Q: What does r2SCAN+rVV10 give for LiSiON (space group Pca2_1, orthorhombic)?
A: The position of the highest-frequency N-14 NQR line is 1.317 MHz.

Q: What does DFT-r2SCAN give for Li6MgBr6Cl2 (space group Cm)?
A: The theoretical energy gap is 4.83 eV.

Q: What does DFT-r2SCAN give for KBaIrH6 (space group F-43m, cubic)?
A: The ε∞ is 3.33, the lowest Γ-point optical vibrational wavenumber is 104 1/cm and the highest zone-centre vibrational frequency including the LO shift is 2022 1/cm.

Task: estimate the DFT-PBE result for CeRuP (space group I4_1md, tetragonal).
Answer: density ρ 7.84 g/cm³, decomposition energy ΔEd (compound minus competing phases) 16 meV per atom, cohesive energy per atom 5.87 eV/atom and DOS(EF) 0.95 per eV per atom

Q: What does r2SCAN+rVV10 give for Mn2Ga2S5 (space group P-3m1, trigonal)?
A: The m*_DOS,e is 0.28 m₀, the minimum directional electron effective mass is 0.22 m₀, the electron effective mass in the heaviest direction is 0.52 m₀, the energy separation to the next conduction band at the CBM is 0.32 eV, the hole DOS mass is 1.78 m₀ and the hole effective mass in the lightest direction is 0.69 m₀.

Q: What does r2SCAN+rVV10 give for TlPdPS4 (space group P4_2/mcm, tetragonal)?
A: The static dielectric constant ε0 is 10.6.

Q: What does r2SCAN+rVV10, averaged at 300 K give for Tl5Se2Cl (space group P4/ncc)?
A: The avg. mh* is 0.25 m₀.

Q: What does DFT-r2SCAN give for ScV2B4C (space group R-3m, rhombohedral)?
A: The volume per atom is 8.8 Å^3/atom.

Q: What does r2SCAN+D4 give for Li2HgO2 (space group I4/mmm, tetragonal)?
A: The volume per atom is 11.4 Å^3/atom.

Task: estimate the r2SCAN+rVV10 result for Cr2Se2IBr (space group Pmmm, orthorhombic).
Answer: m*_DOS,e 0.31 m₀, minimum directional electron effective mass 0.05 m₀, electron effective mass in the heaviest direction 3.05 m₀, energy separation to the next conduction band at the CBM 0.27 eV, hole DOS mass 1.66 m₀ and hole effective mass in the lightest direction 0.26 m₀

Task: estimate the r2SCAN+rVV10 result for NaCaBS3 (space group P-6, hexagonal).
Answer: density ρ 2.28 g/cm³ and cohesive energy per atom 4.48 eV/atom

In the lab, K2TiCl6 (Fm-3m) shows a density of 2.4 g/cm³ (298 K).
Q: What does DFT-r2SCAN give for K2TiCl6 (space group I4/m, tetragonal)?
A: The density ρ is 2.36 g/cm³, the decomposition energy ΔEd (compound minus competing phases) is -67 meV per atom and the cohesive energy per atom is 3.66 eV/atom.